tetragonal (P42/nmc) HfO2 with Sr on 3.12% of the cation sites and compensating vacancies on 1.56% of the O sites, clamped to the polar phase's (111) plane at +3% biaxial strain, in its own lowest orientation, one quasi-random Hf31SrO63 cell by DFT (LDA) (remark: the same calculation in r2SCAN+rVV10 missed its lab check; the tetragonal cell is distorted, and is tetragonal only on average) → mean static dielectric constant at fixed strain 25.5, strain-clamped static relative permittivity normal to the film, c axis at about 55° to the normal 21.6, smallest principal component of the clamped static dielectric tensor 20.7, intermediate principal static κ at fixed strain 25.6, maximum principal value of the clamped static dielectric tensor (constant strain) 30.2
tetragonal (P42/nmc) Hf0.5Zr0.5O2 with Sc on 3.12% of the cation sites and P on 3.12% of the cation sites, stress-free, one quasi-random Hf15Zr15ScPO64 cell by DFT-PBEsol (remark: the same calculation in r2SCAN+rVV10 missed its lab check; functionals disagree widely) → mean static dielectric constant at fixed strain 52.3, smallest principal component of the clamped static dielectric tensor 24.0, intermediate principal static κ at fixed strain 61.3, maximum principal value of the clamped static dielectric tensor (constant strain) 71.7
tetragonal (P42/nmc) HfO2 with Ba on 6.25% of the cation sites and compensating vacancies on 3.12% of the O sites, stress-free, one quasi-random Hf30Ba2O62 cell by r2SCAN+rVV10 (remark: this method missed its lab check; the tetragonal cell is distorted, and is tetragonal only on average) → mean static dielectric constant at fixed strain 26.6, smallest principal component of the clamped static dielectric tensor 22.5, intermediate principal static κ at fixed strain 26.7, maximum principal value of the clamped static dielectric tensor (constant strain) 30.6
monoclinic (P21/c) Hf0.5Zr0.5O2 with Cd on 3.12% of the cation sites and compensating vacancies on 1.56% of the O sites, stress-free, one quasi-random Zr16Hf15CdO63 cell by DFT-HSE06 → mean static dielectric constant at fixed strain 18.0, smallest principal component of the clamped static dielectric tensor 15.3, intermediate principal static κ at fixed strain 18.8, maximum principal value of the clamped static dielectric tensor (constant strain) 20.0
Y-doped m-HfO2 (P21/c), 6.25 cat% Y, with 1.56% compensating O vacancies, clamped to the polar phase's (001) plane at 0% biaxial strain, in its own lowest orientation, one quasi-random Hf30Y2O63 cell by DFT-PBEsol (remark: not checked against measurements) → mean static dielectric constant at fixed strain 18.0, out-of-plane static permittivity at fixed strain, long axis along the film normal and twofold axis in plane 15.3, ε∞ (mean) 4.91, smallest principal component of the clamped static dielectric tensor 15.0, intermediate principal static κ at fixed strain 19.3, maximum principal value of the clamped static dielectric tensor (constant strain) 19.8
Ga-doped tetragonal (P42/nmc) ZrO2 with Ga on 6.25% of cation sites and compensating vacancies on 1.56% of O sites, clamped to the polar phase's (111) plane at 0% biaxial strain, in its own lowest orientation, one quasi-random Zr30Ga2O63 cell by DFT-PBEsol (remark: the same calculation in r2SCAN+rVV10 missed its lab check) → mean static dielectric constant at fixed strain 45.6, strain-clamped static relative permittivity normal to the film, c axis at about 55° to the normal 43.5, smallest principal component of the clamped static dielectric tensor 20.5, intermediate principal static κ at fixed strain 56.4, maximum principal value of the clamped static dielectric tensor (constant strain) 60.0
Hf0.5Zr0.5O2:Ba (Pca2₁, 6.25% cation-site substitution, 3.12% of O sites vacant for charge balance), stress-free, one quasi-random Hf15Zr15Ba2O62 cell by DFT-HSE06 → mean static dielectric constant at fixed strain 24.0, static k value along the long a-axis at fixed strain 22.0, εb at fixed strain (static) 23.8, low-frequency dielectric constant along [001], the polar axis, at constant strain 26.3
tetragonal P42/nmc phase of HfO2 with 50% Zr on cation sites, the dopants filling neighbouring cation planes one after another, planes normal to the polar phase's b axis, stress-free, Hf16Zr16O64 cell by DFT-r2SCAN (remark: the same calculation in r2SCAN+rVV10 missed its lab check; functionals disagree widely) → mean static dielectric constant at fixed strain 77.6, smallest principal component of the clamped static dielectric tensor 17.4, intermediate principal static κ at fixed strain 104.5, maximum principal value of the clamped static dielectric tensor (constant strain) 110.7